Simulation summary

vacancy-compensated La-doped Pca2₁ ZrO2, La on 6.25% of cation sites and vacancies on 1.56% of O sites, (001) film at +3% biaxial strain, one quasi-random Zr30La2O63 cell / r2SCAN+rVV10 / crystallographic density 5.785 g cm⁻³ / effective polar phonon frequency 260 cm-1
mono-H-terminated Si(111), one H per top-layer Si, etch step H2O2(g) → H2O (near the surface, with no covalent bond to it) + O (on its neighbour Si and the site's own Si), with the surface's Si-Si (the named bond) parted (the first reaction of H2O2 near the Si-Si back bond of (*Si)2SiF2; once the site has reacted with 1 HF), 1.15 nm² cell / r2SCAN+rVV10 (remark: not checked against measurements) / reactant adsorption energy before reaction (negative means binding) -0.33 eV / ΔE_rxn (separated reactants → product) -5.33 eV
pristine Au(111), ordered monolayer of the carboxylic acid C9H18O2 (R-COOH → RCOO* + ½ H2, R = octyl), 4.58 molecules per nm², 1 per cell / BEEF-vdW on rev-vdW-DF2 geometries (remark: not checked against measurements; without the herringbone reconstruction) / reaction energy per molecule relative to the uncoated surface and gas-phase molecules (negative = favorable) -0.01 eV / work function of the bare surface 5.34 eV
Al8Mo3 (space group C2/m), 0.2 at.% excess Mo, cell with β = 101° / r2SCAN + transition-state theory with r2SCAN vibrations (remark: this method missed its lab check on diffusion in compounds; a lower path may exist) / diffusion activation energy Q in the a direction at 300 °C for net transport of entire formula units (not tracer diffusion) 2.88 eV / common logarithm of the a-axis net-transport diffusivity (not the tracer value) of whole formula units in cm²/s at 100 °C -41.6 / common logarithm of the a-axis net-transport diffusivity (not the tracer value) of whole formula units in cm²/s at 300 °C -28.0 / common logarithm of the a-axis net-transport diffusivity (not the tracer value) of whole formula units in cm²/s at 400 °C -24.2 / frequency factor D_0 for net diffusion of complete formula units along [100], not tracer diffusion 0.002 cm²/s / activation volume for net-transport (non-tracer) diffusion of whole formula units along the a axis 0.80 atomic volumes
Si-doped InAs (F-43m, 2.8×10²⁰ cm⁻³, 1.56% of In sites substituted), periodic array of neutral dopants, at the undoped r2SCAN+rVV10 lattice, no spin-orbit coupling / LAK on r2SCAN geometries (remark: not checked against measurements; the Fermi level is uncertain; the sampled k-points may miss some valleys) / ε_F − ε_c 1.076 eV
α-Al2O3 (space group R-3c), Si on Al's site next to a vacancy of O, charge -1, atom: Al with 5 O at 1.87 to 2.07 Å and 1 Si at 2.34 Å, 2.0 Å from the defect / PBEsol ΔSCF on r2SCAN geometries (remark: such values missed their lab check, which had only other elements) / Al 2p core-level shift relative to the perfect crystal -1.71 eV
the gas-phase dissociation AlHMe2⁺ → AlHMe + CH3⁺ / ωB97M-V//ωB97X-D3(BJ) (remark: not checked against measurements) / E_diss at 0 K 4.16 eV
cubic AlAs, interstitial Pd, in the growth that favours it most, with chemical potentials relative to the elements of -0.75 eV for Pd / r2SCAN with HSE06 band edges (remark: a lower state may be missing; not checked against measurements) / E_form at the VBM (q = +2) 1.40 eV / E_form at the VBM (q = +1) 1.31 eV / E_form at the VBM (q = 0) 1.66 eV / formation energy for E_F in the middle of the band gap 1.66 eV
amorphous Si3N4 with 4.3 NH2 and 4.3 NH per 100 Å² of surface, reaction N-H* + Hf(MeCp)2Me2 → N-Hf(MeCp)2Me* + CH4 (Hf(MeCp)2Me2 = dimethylbis(methylcyclopentadienyl)hafnium) at a full inhibitor layer of acetic acid (bound by AcOH + NH2* → C2H3O2* + NH3; 4.3 per nm²), less one molecule per cell,, 1.16 nm² cell / ωB97M-V//r2SCAN+rVV10 (remark: not checked against measurements; its edge-sharing tetrahedra may be unusually reactive; one patch of a glass that a learned potential made; the slab has a lower form) / energy of the transition state with respect to the separated reactants 0.88 eV / ΔE_TS = E_TS(with inhibitor) − E_TS(without inhibitor), best site on each surface 0.69 eV / adsorbed-product state energy with respect to the isolated reactants -1.01 eV / E(separated products) − E(separated reactants) -0.78 eV
polar orthorhombic (Pca21) HfO2 with Mo on 12.5% of the cation sites and compensating vacancies on 6.25% of the cation sites, stress-free, one quasi-random Hf26Mo4O64 cell, single domain, axis 1 the long one and 3 along the polarization as counted from fluorite / r2SCAN+rVV10 (remark: not checked against measurements; uncertain, as one strain is very soft) / piezoelectric coefficient d31 -12.3 pm/V / piezoelectric coefficient d32 -3.3 pm/V / piezoelectric coefficient d15 -12.6 pm/V / piezoelectric coefficient d24 7.0 pm/V
Br + Y system (two neutral atoms in free space), lowest electronic state found, spin-unrestricted / scalar-relativistic CCSD(T) (remark: less sure, as one determinant describes the pair poorly; unlike r2SCAN's) / 2M_S at R = 1.2 Å 2
Zn-doped Al(111) (one substitutional dopant, site 2.4 Å below the surface) / RPBE on rescaled rev-vdW-DF2 geometries (remark: the same calculation in rev-vdW-DF2 missed its lab check on pure metals) / Zn-for-Al substitution energy vs. solid zinc and aluminum 0.10 eV / segregation energy ΔE_seg referenced to a like site 4.7 Å beneath the surface (negative values favour this site) -0.01 eV
ZnO(0001) (wurtzite, hydroxylated, bridging OH 5.6/nm²), reaction Hf(NMe2)4 → Hf(NMe2)3* + NMe2* (with further changes of bonds; Hf(NMe2)4 = tetrakis(dimethylamido)hafnium), 1.08 nm² cell / r2SCAN+rVV10 (remark: crowded by its periodic images; the polar slab has an unscreened field; the saddle may be that of another motion) / d_TS(Hf–O) of the bond formed in the reaction 2.03 Å / d_TS(N–Zn) of the bond formed in the reaction 1.97 Å / d_TS(Hf–N) of the bond cleaved in the reaction 3.26 Å / lower bound on the imaginary frequency of the transition state 114 cm-1
reaction Ta(CH3)3Cl2(g) + 6 SiH3Cl(g) → TaSi2(s) + 3 SiH2Cl2(g) + SiCl2(g) + 9/2 H2(g) + 3 CH4(g) / CCSD(T) with measured sublimation enthalpies and rev-vdW-DF2's formation energy of the solid / ΔH_298K for the reaction -3.22 eV
amorphous In-Zn oxide (In:Zn = 2:1), O atom (neighbours Zn at 1.98 Å (which has 5 O), Zn at 2.02 Å (4 O), In at 2.14 Å (5 O); 2.31 Å from the defect) at interstitial H (charge 0; as H on metal; nearest metals Zn at 1.7 Å, Zn at 2.4 Å, In at 2.8 Å, In at 3.1 Å and Zn at 3.2 Å) / HSE06 on r2SCAN geometries (remark: a learned potential made the glass; the structure isn't a minimum in HSE06; this form is never the stable one in HSE06) / s-like net spin within the atom's PAW radius 0.007 electrons / p-orbital spin population in the atom's PAW sphere 0.146 electrons
gas-phase dissociative ionization e⁻ + GaH2(SiMe3) → GaH(SiMe3)⁺ + H + 2 e⁻ / ωB97M-V//ωB97X-D3(BJ) (remark: not checked against measurements) / thermochemical threshold E_th(0 K) 9.10 eV
gaseous InMe2(OSiMe3)⁺, doublet, cation of: dimethyl(trimethylsiloxo)indium / ωB97X-D3(BJ) / Hirshfeld partial charge on indium 0.81 e / least positive q_Hirshfeld on one Me ligand 0.03 e / highest signed partial charge on one Me ligand (Hirshfeld partitioning) 0.22 e / Hirshfeld charge on the trimethylsiloxo ligand -0.06 e / Hirshfeld spin on In 0.11 / lowest methyl ligand spin population (Hirshfeld) 0.07
oxidative attack of CH3C(O)OOH on the Ge–H bond of the SiGe model cluster Ge(SiH3)F2-H in aqueous solution, 3 further explicit waters, etchant at 1 mol/L, an alternative to the lowest path found, multistep oxidation / r2SCAN-D4/SMD//B3LYP-D4 (remark: this method missed its lab check; rough, as a constrained structure stands in for a saddle; ωB97M-V's barriers for Ge and SiGe are far above those from measured etch rates) / largest free energy barrier at 25 °C measured from the reactants or any preceding minimum 60.0 kJ mol⁻¹
O3 adsorbed on a free monolayer of WSe2, coverage 0.66 per nm², intact / r2SCAN+rVV10 (remark: the gap nearly closes, so it's sensitive to the cell and method) / smallest interatomic distance between non-bonded adsorbate O and surface Se atoms 2.95 Å / largest change in d(O–O) from the free to the adsorbed molecule 0.018 Å
SiMe3(NMe2) adsorbed on Ru(0001), with a full layer of H in fcc hollows, coverage 0.99 per nm², intact / r2SCAN+rVV10 / energy cost of deforming the surface to its adsorbed geometry 0.00 eV / energy cost of distorting the adsorbate from its free geometry to its adsorbed geometry 0.02 eV / interaction energy between the distorted adsorbate and distorted surface -0.72 eV / E_c^nl contribution to E_ads -0.54 eV
Mo3Al (space group Pm-3n), Al vacancy / r2SCAN + defect scattering theory (remark: not checked against measurements) / dilute-limit defect resistivity per at.% 6.52 μΩ cm per at.%
bilayer H-MoTe2 with 3R-type AbA BcB stacking, at +2% biaxial strain, sites lettered from the bottom, anions in capitals / r2SCAN+rVV10 (remark: not checked against measurements) / interlayer spacing d (between the facing atomic planes) 3.521 Å / Δφ (electrostatic potential in vacuum, above minus below) -61.1 mV / interlayer shear mode of rigid layers 15.0 cm-1 / layer-breathing phonon frequency with the layers treated as rigid 23.5 cm-1 / valence band splitting at the K point (top two bands) 68 meV / change in average atomic-site electrostatic potential from the bottom layer to the top layer -58.8 mV
gas-phase silylation SiHCl3 + SiHCl3 → SiHCl2SiCl3 + HCl / ωB97X-D3(BJ) / Si-Cl distance (reacting bond in the reactant) 2.03 Å / Si-Cl Mayer bond order (reacting bond in the reactant) 1.22 / H-Si distance (reacting bond in the reactant) 1.47 Å / H-Si Mayer bond order (reacting bond in the reactant) 0.94 / Hirshfeld charge on the Si in the reactant 0.35 e
4H-SiC (space group P63mc), interstitial Co, net spin 1 μB at charge 0 and 0 μB at charge -1 / HISS (remark: one charge is never the lowest (negative U)) / total mass-weighted distortion ΔQ (0/-1) 0.81 amu^½ Å / maximum atomic displacement between charge states 0 and -1 0.05 Å